crystal	symmetry	theory	avg. distance from Y to its 6 NNs [Å]	avg. distance from Ga to its 6 NNs [Å]
YGaSc₂Al₂N₆	C2	DFT-PBE	2.332	2.240